With r²SCAN+U, we obtain for FeF3 (P-62c) an in-plane strain for the best match to the Ni(111) substrate without symmetry breaking of 4.3 %, a smallest commensurate supercell area on Ni(111) with at most 2% strain of 131 Å² and a lattice mismatch strain with Ni(111) at the best simple match of 4.3 %.